Computed values

PtCuO2 (Pmna, orthorhombic), (110) surface, d_slab = 6.6 Å; DFT (PBEsol); specific surface energy 1.37 J/m²
LaAuAl3 (I4mm, tetragonal), neutral La_i defect, supercell of 25 atoms; DFT (PBE); N(E) within ~0.4 eV of E_F 0.378 states/eV per atom
CuAu-ordered GaAlAs2 (P-4m2, tetragonal), Se_As defect, substitution level 1/16; DFT (PBEsol); energy of substitution 0.40 eV
6H-zinc sulfide, (10-10) surface, d_slab = 7.5 Å; HSE06@PBE; electron affinity χ 3.60 eV; vs measured: ZnS (cubic, F-43m): electron affinity = 3.9 eV (298 K)
CdMg5O6 (R3, rhombohedral); DFT-LDA; calculated band gap 2.32 eV
tin (Sn) (P6_3/mmc, hexagonal), (0001) surface, H-passivated thin film, t = 15.3 Å; DFT (PBE); γ (relative to bulk and molecular H2) 0.373 J/m²
Hf4Zr2C3N3 (C2/m, monoclinic); DFT (PBE); N(E) within ~0.4 eV of E_F 0.276 states/eV per atom
TaNbC2 (P-6m2), Ru substituting for Ta (site 1 of 2), 1 in 9; DFT (PBE); energy of substitution 2.35 eV